Calculations on VS [Pnma] with DFT-LDA yield a DOS within ~0.4 eV of EF of 0.900 states/eV per atom.